Calculated properties

Antisite gallium on the phosphorus sublattice (Ga_P) in zinc-blende GaP (charge 0, spin 1, about C3v symmetry, nucleus: Ga with 4 P at 2.36 to 2.37 Å, 5.96 Å from the atom with the most spin, mean of 6 alike) was studied in HSE06 (remark: the ground state is unsure; the isotropic part lacks core polarization), where its ⁶⁹Ga A-tensor eigenvalue of least magnitude equals 14.5 MHz, its intermediate-magnitude principal value of the ⁶⁹Ga hyperfine tensor equals 14.9 MHz and its ⁶⁹Ga A-tensor eigenvalue of largest magnitude equals 23.8 MHz.
Within ωB97X-D3(BJ), the post-reaction complex of the ligand exchange Sn(C2H5)Cl3 + Zn(C2H5)2 → Sn(C2H5)2Cl2 + Zn(C2H5)Cl in the gas phase (singlet) is found to have a Zn–Cl separation for the bond created by the reaction of 2.20 angstrom and a Mayer bond order of the Zn–Cl bond formed in the reaction of 0.76.
Within binary-encounter-Bethe (BEB) theory on G0W0 levels//ωB97X-D3(BJ), gaseous Ge(NH2) (name: amidogermanium) (remark: not checked against measurements) is found to have a total cross section for ionization by electron impact at 8 eV of 0.304 Å², a total cross section for ionization by electron impact at 10 eV of 0.834 Å², a total cross section for ionization by electron impact at 12 eV of 1.54 Å², a total cross section for ionization by electron impact at 15 eV of 2.65 Å², a total cross section for ionization by electron impact at 20 eV of 4.18 Å² and a total cross section for ionization by electron impact at 30 eV of 6.02 Å².
Silver on the zirconium site (Ag_Zr) in monoclinic ZrO2 in P2_1/c (net spin 1 μB at charge -2 and 0 μB at charge -3) was studied in r²SCAN (remark: such energies were too low in their lab check), where its vertical photoluminescence energy for electron capture at charge -2 equals 0.85 eV and its vertical photoionization energy for electron emission from charge state -3 equals 2.87 eV.
Within r²SCAN on HSE06 geometries, an aluminum–aluminum defect pair (Al_Si–Al_Si) in 3C-SiC (3C polytype, charge -1, spin 1/2, about C2v symmetry, nucleus: C with 2 Si at 1.83 Å and 2 Al at 2.01 Å, with the most spin) is found to have an atomic spin population (Voronoi partitioning) of 0.336 electrons.
Within CCSD(T)//ωB97X-D3(BJ), the homogeneous gas-phase protolytic reaction between Ta(CH3)3Cl2 and HCl producing Ta(CH3)2Cl3 and CH4 (remark: the same calculation in ωB97M-V missed its lab check on transition metals' reaction enthalpies) is found to have a molar reaction enthalpy ΔrH at T = 298 K of -154.6 kJ/mol.
Within r²SCAN ΔSCF on HSE06 geometries, an As atom (bonded to 1 Si at 2.42 Å, 1 Ga at 2.49 Å and 1 In at 2.67 Å; bonded to the added Si; 0.6 Å into the In0.5Ga0.5As from the interface) at a Ga dangling bond (backed by three As) with Si in place of the Ga (charge +1; spin moment 1 μB; 1.0 Å into the In0.5Ga0.5As from the interface) in a stack of Al2O3 on (110) In0.5Ga0.5As (remark: atoms' shifts narrowly missed their lab check; one small model of the interface; the alloy is an ordered stand-in; the mean of any spin-split line) is found to have a XPS binding-energy shift of As 3d from the same atom's defect-free value of 0.63 eV.
gaseous RhF6 (name: rhodium hexafluoride) was studied in G0W0@ωB97X-D3(BJ)//ωB97X-D3(BJ) (remark: not checked against measurements), where its negative of the energy of occupied level 1 relative to vacuum, counted from the highest, degenerate levels grouped equals 14.8 eV, its negative of the energy of occupied level 2 relative to vacuum, counted from the highest, degenerate levels grouped equals 15.4 eV, its negative of the energy of occupied level 3 relative to vacuum, counted from the highest, degenerate levels grouped equals 15.8 eV, its negative of the energy of occupied level 4 relative to vacuum, counted from the highest, degenerate levels grouped equals 16.2 eV, its negative of the energy of occupied level 5 relative to vacuum, counted from the highest, degenerate levels grouped equals 16.8 eV and its negative of the energy of occupied level 6 relative to vacuum, counted from the highest, degenerate levels grouped equals 17.2 eV.
cubic ZnS (F-43m) containing 4.0×10²⁰ cm⁻³ substitutional In on Zn sites (1.56% site fraction) (periodic array of neutral dopants, at the undoped r2SCAN lattice, no spin-orbit coupling) was studied in TASK on r²SCAN geometries (remark: not checked against measurements), where its mean energy of the minority-spin In s level in the conduction band (above the valence band edge) equals 3.79 eV, its bottom of the minority-spin In s level in the conduction band (above the valence band edge) equals 3.58 eV, its top of the minority-spin In s level in the conduction band (above the valence band edge) equals 3.84 eV, its filling of the minority-spin In s level in the conduction band equals 0.0 % and its share on In of the minority-spin In s level in the conduction band equals 48 %.
Within r²SCAN+rVV10, a 3-atom Mn cluster on clean beta-phase Si3N4(0001) (lowest flat-lying form) (remark: the surface is metastable, as it has a lower form) is found to have a shortest Mn-Mn bond length in the cluster of 2.60 angstrom, a shortest bond length to surface N of 1.91 angstrom, a sum of the Bader charges of the cluster atoms of 2.04 e, a Σm_Hirshfeld over the cluster atoms (spin only) of 4.8 μ_B and a binding energy of the cluster to the surface, relative to the free cluster in the same frozen geometry (positive if bound) of 10.27 eV.
(Sc, F) co-substituted perovskite SrZrO3 (1 Sc on Zr sites and 1 F on O sites per 8 formula units) (lowest arrangement found, stress-free, space group P1, pseudocubic axes a ≤ b ≤ c) was studied in PBEsol (remark: the same calculation in r2SCAN+rVV10 missed its lab check; the cell is polar, so this may be a frozen ferroelectric's response), where its a-axis soft-mode frequency equals 214 cm-1, its frequency of the soft mode polarized along b equals 118 cm-1, its polar soft-mode frequency ωSM along c equals 210 cm-1, its soft-mode fraction of the ionic dielectric constant along a equals 0.20, its soft-mode dielectric strength normalised to the sum over all polar phonons (E ∥ b) equals 0.14 and its ratio of the soft-mode dielectric strength to the ionic permittivity along c equals 0.14.
(Na, Sc)-codoped w-ZnO with Na on 8.33% and Sc on 8.33% of cation sites (stress-free, one quasi-random Zn40Na4Sc4O48 cell) was studied in HSE06 (remark: not checked against measurements), where its squared thickness-mode coupling factor k_t² equals 9.7 %.
Interstitial Au in zinc-blende GeSi in F-43m (ordered model, charge +1, no free-carrier scattering, 1e20 defects/cm³) was studied in PBEsol (partly with r²SCAN force constants) + T-matrix and Boltzmann transport (remark: the same calculation in r2SCAN missed its lab check on dopants that give free carriers; the real, disordered material conducts heat much less well; rough, as an atom is too loosely held to be harmonic), where its avg. phonon-defect relaxation rate 1/τ_def (f = 0.5 THz) equals 0.24 ns⁻¹, its avg. phonon-defect relaxation rate 1/τ_def (f = 1 THz) equals 2.8 ns⁻¹, its avg. phonon-defect relaxation rate 1/τ_def (f = 1.5 THz) equals 98 ns⁻¹, its avg. phonon-defect relaxation rate 1/τ_def (f = 2 THz) equals 130 ns⁻¹, its avg. phonon-defect relaxation rate 1/τ_def (f = 3 THz) equals 88 ns⁻¹ and its avg. phonon-defect relaxation rate 1/τ_def (f = 4 THz) equals 98 ns⁻¹.
An O atom (bonded to 1 In and 2 Ga; to 2 In and 2 Ga without the defect; 2.29 Å from the defect) at an O vacancy holding one H (charge +1; as H on metal; the missing O was bonded to 2 In and 2 Ga; nearest metals Ga at 1.9 Å, Ga at 2.4 Å, In at 2.4 Å, In at 2.8 Å and In at 3.4 Å) in a-InGaZnO (In:Ga:Zn = 2:3:1) was studied in r²SCAN (remark: such values missed their lab check; a learned potential made the glass), where its ¹⁷O quadrupole coupling constant (C_Q) equals 5.64 MHz and its electric-field-gradient (EFG) asymmetry η equals 0.42.
Within r²SCAN+rVV10, the reaction C2H5* + H* → C2H6(g) (recombinative desorption) at two top atoms that face each other across a trough (Al-C2H5 and Sb-H) on otherwise clean AlSb(110) surface (1.61 nm² cell) is found to have a R(C-H) in the transition-state geometry, new bond of 1.57 angstrom, a R(Al-C) in the transition-state geometry, bond broken of 2.12 angstrom, a R(Sb-H) in the transition-state geometry, bond broken of 1.98 angstrom and a lower bound on the imaginary mode frequency at the first-order saddle point of 1111 cm-1.
Within r²SCAN+rVV10 with HSE06 band edges, tungsten on the aluminum site (W_Al) in ordered AlSb0.75As0.25 in P-43m (an ordered alloy) is found to have a highest stable charge q of 1 e and a lowest charge state that is stable of 0.00 e.
Within PBEsol, Mo randomly substituted for Ni in NiSi in Pnma (3.1 per 100 lattice sites, or 6% of the Ni sites) (remark: a cell changed shape, which a film might not allow) is found to have a typical dNN(Mo–Mo) of 4.19 angstrom, a typical separation of Mo from its nearest Ni neighbour of 2.69 angstrom, a typical separation of Mo from its nearest Si neighbour of 2.38 angstrom, a typical dNN(Ni–Ni) of 2.64 angstrom, a typical separation of Ni from its nearest Si neighbour of 2.27 angstrom and a typical dNN(Si–Si) of 2.62 angstrom.
The recoil ejection of Si from the surface of surface formed when 10.2 Cl atoms per nm² are added to clean Si(100) with p(2×2) dimer buckling (kick along the outward normal to the Si atom and not to its ligands, which has 1 Si-Si and 3 Si-Cl bonds to the surface or its ligands and lies 1.03 Å below the highest atom, 1.18 nm² cell at 0 K, one trajectory after a recoil of 4.316 eV, the departing fragment being the kicked atoms with any ligands that hung on them, less any that have broken away) was studied in r²SCAN molecular dynamics, where its M_frag (atomic spheres) at 50.89 fs equals 0.53 μ_B.
Within HSE06, a rhodium substitutional (Rh_C) in C in Fd-3m (net spin 0 μB at charge +1 and 1 μB at charge 0) (remark: such values missed their lab check) is found to have an emission linewidth at 0 K for electron capture by the +1 charge state of 0.23 eV and an emission FWHM at 0 K for hole capture in charge state 0 of 0.25 eV.
the aqueous cleavage of the Si-Si bond of SiF3-SiF3 (a cluster model of silicon) by water (3 further explicit waters, in pure water, associative path) was studied in r²SCAN-D4/SMD//B3LYP-D4 (remark: this method missed its lab check; in ωB97M-V/SMD it lies below a neighboring minimum, so is no barrier from that side), where its ΔG(TS4) vs. separated reactants (H transfer, 25 °C) equals -4.5 kJ/mol.
The reaction O-H* + TiCl4 → O-TiCl3* + HCl (first ligand exchange) on amorphous Al2O3 with 7.2×10¹⁴ OH/cm² (1.11 nm² cell) was studied in rev-vdW-DF2//r²SCAN+rVV10 (remark: not checked against measurements; one patch of a glass that a learned potential made), where its precursor-state adsorption energy before reaction (negative = bound) equals -1.27 eV.
Within LC-ωPBE-D3(BJ)/SMD//B3LYP-D4, aqueous Si–N hydrolysis of the SiF3-N(SiH3)2 cluster model of SiN_x with water as the attacking species (1 further explicit water, in pure water, associative path) (remark: this method missed its lab check; ωB97M-V's Si-N barriers are far below those from measured etch rates) is found to have a Gibbs energy of activation at 25 °C taken as the largest increase from the reactants or any preceding minimum of 59.0 kJ/mol and a common logarithm of the transition-state theory (TST) rate per bond per second in pure water at 25 °C of 2.5.
Rh(hfac)(CO)* → Rh(CO)* + hfac* on the Rh(100) surface (hfac: hexafluoroacetylacetonate) was studied in RPBE//rev-vdW-DF2, where its activation energy from the adsorbed reactant equals 1.03 eV.
the gas-phase ligand exchange VCl4 + SiH2Cl2 → VHCl3 + SiHCl3 was studied in transition-state theory with Eckart tunneling on ωB97M-V//ωB97X-D3(BJ) (remark: not checked against measurements), where its common logarithm of the high-pressure limiting rate coefficient in cm³ molecule⁻¹ s⁻¹ at 100 °C equals -28.7, its common logarithm of the high-pressure limiting rate coefficient in cm³ molecule⁻¹ s⁻¹ at 200 °C equals -25.7, its common logarithm of the high-pressure limiting rate coefficient in cm³ molecule⁻¹ s⁻¹ at 300 °C equals -23.7 and its common logarithm of the high-pressure limiting rate coefficient in cm³ molecule⁻¹ s⁻¹ at 400 °C equals -22.3.
Within HISS, carbon on the oxygen site (C_O) in o-HfO2 in Pca2_1 (on the O site with 4 Hf neighbours at a mean 2.18 Å, net spin 1 μB at charge +5 and 0 μB at charge +4) (remark: it has rearranged away from the named sites; one charge is never the lowest (negative U); an unsure charge correction; a lower structure may be missing; such values missed their lab check) is found to have a ΔE_rel at q = +5, initial geometry q = +4 of 1.71 eV, a Huang–Rhys factor in charge state +5, starting from the geometry of charge state +4 of 37, an energy of the effective phonon mode at charge +5, 1D configuration coordinate for the +5/+4 transition of 42 meV, a ΔE_rel at q = +4, initial geometry q = +5 of 1.79 eV, a Huang–Rhys factor in charge state +4, starting from the geometry of charge state +5 of 36 and an energy of the effective phonon mode at charge +4, 1D configuration coordinate for the +5/+4 transition of 47 meV.
Ir(hfac)(CO) adsorbed on Ir(100) (hfac: hexafluoroacetylacetonate) was studied in optB88-vdW//rev-vdW-DF2 (remark: the same calculation in rev-vdW-DF2 missed its lab check; a bond is so stretched that an adsorbate may be little more than its pieces), where its ΔEf (vs. Ir(s), CH4(g), H2O(g), HF(g), H2(g)) equals 8.91 eV.
Within rev-vdW-DF2, Si2H6* dissociation to SiH3SiH2* + H* over I-precovered (5.9 nm⁻²), Si-terminated C54-TiSi2(111) (1.36 nm² cell) (remark: this method missed its lab check on clean surfaces' barriers; the layer has a lower arrangement that the search missed; the surface itself rearranges; the layer rearranges into a higher form than its reference, and a lower one may exist; any barrier to entering the layer is left out) is found to have a transition-state level on the energy profile, with the gas-phase reactant as zero of 0.24 eV.
An In atom (bonded to 6 O; 3.61 Å from the defect) at two interstitial H from a split H2 (charge 0; as one H on metal and a hydroxyl; the metals nearest to either H are Zn at 1.6 Å, Zn at 2.4 Å, In at 2.5 Å, Zn at 2.6 Å and In at 2.7 Å) in amorphous In-Zn oxide (In:Zn = 2:1) was studied in r²SCAN (remark: such values missed their lab check, which had only other elements; a learned potential made the glass), where its nuclear quadrupole interaction constant C_Q(¹¹⁵In) equals -192 MHz and its electric-field-gradient (EFG) asymmetry η equals 0.87.
Within CCSD(T)//ωB97X-D3(BJ), the splitting of a free ReOF4 molecule into neutral ReF4 and O fragments (remark: not checked against measurements; some of this molecule's thresholds have a large triples correction) is found to have a BDE at 0 K of 6.28 eV.
Within PBE0-D3(BJ)//ωB97X-D3(BJ), the reactant complex of the gas-phase ligand exchange Mo(CH3)3F3 + Al(CH3)3 → Mo(CH3)4F2 + Al(CH3)2F (singlet) (remark: not checked against measurements) is found to have an enthalpy relative to the separated reactants at 298 K of -64.3 kJ/mol.
the gas-phase dissociative electron attachment e⁻ + SiF3(NHtBu) → SiF2(NHtBu)⁻ + F was studied in CCSD(T)//ωB97X-D3(BJ) (remark: not checked against measurements), where its thermodynamic energy threshold E_thr at 0 K equals 5.33 eV.
Within r²SCAN ΔSCF, an O atom (neighbours Zn at 1.90 Å (which has 4 O), Zn at 1.93 Å (4 O), Zn at 2.02 Å (4 O), Zn at 2.15 Å (5 O); 2.83 Å from the defect) at interstitial H (charge -1; as H on metal; nearest metals Zn at 1.6 Å, Zn at 1.8 Å, Zn at 2.2 Å, Zn at 3.3 Å and Zn at 3.3 Å) in amorphous In-Zn oxide (In:Zn = 1:5) (remark: not checked against measurements; a learned potential made the glass; usually not the lowest form at this charge; includes a lasting rearrangement of the glass; without the cell's charged background, about 0.2 eV higher per unit of positive charge) is found to have an O 1s core-level shift (CLS) from the mean O binding energy in the pristine film of -0.46 eV.